First-principles data

[DFT (r2SCAN)] CsSbBr6 [C2/c]: density = 4.25 g cm⁻³, energy relative to competing phases = -28 meV per atom, energy of cohesion = 2.34 eV per atom
[DFT (PBE)] Tm3O3(BO3) [P21/m]: density = 8.25 g cm⁻³, energy relative to competing phases = 40 meV per atom
[DFT (r2SCAN)] Tl3AgSe2 [P21/m]: density = 8.20 g cm⁻³, energy relative to competing phases = 19 meV per atom, energy of cohesion = 2.73 eV per atom
[r2SCAN+U] FeHfF6 [P-1]: density = 4.75 g cm⁻³, energy relative to competing phases = 15 meV per atom
[r2SCAN+rVV10] GaVO4 [I41md]: density = 5.24 g cm⁻³, energy relative to competing phases = 85 meV per atom, energy of cohesion = 5.52 eV per atom
[r2SCAN+U] BaFe3O6 [C2/m]: density = 4.58 g cm⁻³, energy relative to competing phases = 94 meV per atom
[DFT (r2SCAN)] KBi(SeO4)2 [R-3]: density = 4.74 g cm⁻³, energy relative to competing phases = 27 meV per atom, energy of cohesion = 3.67 eV per atom
[r2SCAN+U] Mn5O8 [C2/m]: density = 4.23 g cm⁻³, energy relative to competing phases = 88 meV per atom; vs experiment: density 4.85 g/cm³ (monoclinic, 293 K)
[DFT (r2SCAN)] YMn8Ga4 [I-4m2]: density = 6.47 g cm⁻³, energy of cohesion = 3.36 eV per atom, DOS at EF = 1.02 per eV per atom
[DFT (r2SCAN)] Zr2CH [P3m1]: density = 6.14 g cm⁻³, energy of cohesion = 6.15 eV per atom, DOS at EF = 0.45 per eV per atom
[DFT (r2SCAN)] W2OsBe3 [P63/mmc]: density = 13.86 g cm⁻³, energy relative to competing phases = 109 meV per atom, energy of cohesion = 6.08 eV per atom, DOS at EF = 0.30 per eV per atom
[DFT (PBE)] Cs2Ag2HfTe4 [P42/mcm], non-spin-polarized: density = 5.63 g cm⁻³, energy of cohesion = 3.29 eV per atom
[DFT (r2SCAN)] ThPtAl2 [Cmcm], non-spin-polarized: density = 9.94 g cm⁻³, energy of cohesion = 5.64 eV per atom, DOS at EF = 0.255 per eV per atom
[DFT (r2SCAN)] Na2IrH7 [Cmcm]: density = 3.91 g cm⁻³, energy relative to competing phases = -54 meV per atom, energy of cohesion = 2.93 eV per atom
[r2SCAN+rVV10] KLiPdS2 [C2/m]: density = 3.50 g cm⁻³, energy relative to competing phases = 94 meV per atom, energy of cohesion = 3.63 eV per atom
[DFT (r2SCAN)] Sc2Mg4Ga3 [Amm2]: density = 3.66 g cm⁻³, energy relative to competing phases = 8 meV per atom, energy of cohesion = 2.97 eV per atom, DOS at EF = 0.40 per eV per atom
[DFT (r2SCAN)] Fe6BeAs [Fm-3m]: density = 7.44 g cm⁻³, energy relative to competing phases = 61 meV per atom, energy of cohesion = 4.35 eV per atom, DOS at EF = 0.41 per eV per atom
[DFT (r2SCAN)] Mn2FeO4 [C2/c]: density = 4.99 g cm⁻³
[DFT (r2SCAN)] Cs2CoMnS4 [Imm2]: density = 3.62 g cm⁻³, energy relative to competing phases = -17 meV per atom, energy of cohesion = 3.70 eV per atom
[DFT (r2SCAN)] Cs2NaOsO6 [Fmm2]: density = 5.62 g cm⁻³, energy of cohesion = 4.17 eV per atom
[r2SCAN+U] Ag2MnCl6 [P-31m]: density = 4.02 g cm⁻³, DOS at EF = 0.376 per eV per atom
[DFT (r2SCAN)] YPdZn [P-62m]: density = 7.40 g cm⁻³, energy relative to competing phases = 13 meV per atom, energy of cohesion = 3.99 eV per atom, DOS at EF = 0.72 per eV per atom
[r2SCAN+rVV10] Hf2SiTe2 [R3m]: density = 8.17 g cm⁻³, energy of cohesion = 5.41 eV per atom, DOS at EF = 0.24 per eV per atom
[DFT (r2SCAN)] Mn2Ni2Ga [R-3m]: density = 7.94 g cm⁻³, energy relative to competing phases = 51 meV per atom, energy of cohesion = 4.01 eV per atom, DOS at EF = 0.33 per eV per atom
[r2SCAN+D4] C6H2O4Cl2 [P21/c]: density = 2.03 g cm⁻³, energy relative to competing phases = 258 meV per atom
[r2SCAN+U] Li11Mn5SbO18 [Cc]: density = 4.14 g cm⁻³, energy relative to competing phases = 21 meV per atom
[DFT (r2SCAN)] YNi4PdP3 [Cmcm]: density = 7.04 g cm⁻³, energy of cohesion = 4.85 eV per atom, DOS at EF = 0.62 per eV per atom
[DFT (PBE)] cesium tetrafluoroarsenate(III) [P21]: density = 3.44 g cm⁻³, energy relative to competing phases = -55 meV per atom, energy of cohesion = 3.82 eV per atom
[DFT (r2SCAN)] Rb3BaI5 [P63/mmc]: density = 3.21 g cm⁻³, energy relative to competing phases = 112 meV per atom, energy of cohesion = 2.92 eV per atom
[DFT (PBE)] GaSe [Pnnm]: density = 4.50 g cm⁻³, energy relative to competing phases = 90 meV per atom, energy of cohesion = 3.13 eV per atom; vs experiment: GaSe (hexagonal): density 5.03 g/cm³ (300 K)
[DFT (PBE)] Cs2CdTe2 [Ibam]: density = 4.43 g cm⁻³, energy of cohesion = 2.32 eV per atom
[r2SCAN+rVV10] Ba2SbBSe5 [C2/m]: density = 4.77 g cm⁻³, energy relative to competing phases = 27 meV per atom, energy of cohesion = 4.23 eV per atom